Q: What does LDA give for zinc-blende CdSe (F-43m) (-0.5% uniaxial strain along [110])?
A: The elastic strain energy is 0.116 meV per atom and the uniaxial stress σ (positive in tension) is -0.212 GPa.

Task: estimate the MACE-MPA-0 (machine-learned potential) result for KAuO2 (Cmcm) (-2% uniaxial strain along [001]).
Answer: elastic strain energy 3.451 meV per atom and uniaxial stress σ (positive in tension) -2.587 GPa

Task: estimate the MACE-MPA-0+D3(BJ) (machine-learned potential) result for In9Al2GaTe3Se9 (P31m, No. 157) (under biaxial strain of +1% in the (0001) plane).
Answer: elastic strain energy 1.508 meV per atom and ⟨σ∥⟩ (tension positive) 0.779 GPa

Task: estimate the vdW-DF-cx result for WMo3S8 (Cm, No. 8) (uniaxial [010] strain of +2%, laterally clamped).
Answer: elastic strain energy 4.982 meV per atom and uniaxial stress σ (positive in tension) 4.454 GPa

Task: estimate the MACE-MPA-0 (machine-learned potential) result for Cu2ZrP2 (P-3m1, No. 164) (under biaxial strain of +0.8% in the (0001) plane).
Answer: elastic strain energy 1.513 meV per atom and ⟨σ∥⟩ (tension positive) 1.933 GPa

Q: What does PBEsol give for a freestanding sheet of hafnium diselenide (HfSe2) (under an in-plane biaxial strain of -0.8%)?
A: The elastic strain energy is 1.504 meV per atom and the mean normal membrane stress (tension positive) is -0.727 N/m.

Q: What does PET-OMat-S (machine-learned potential) give for CuPt-ordered InGaAs2 (R3m) (+3.6% biaxial strain in the (0001) plane, other dimensions held)?
A: The elastic strain energy is 25.64 meV per atom and the ⟨σ∥⟩ (tension positive) is 3.898 GPa.

Q: What does SevenNet-0 (machine-learned potential) give for NiAgSi4 (P4/mmm, No. 123) ((001) biaxial strain, ε∥ = -3%, ε⊥ = 0)?
A: The elastic strain energy is 14.65 meV per atom and the ⟨σ∥⟩ (tension positive) is -5.119 GPa.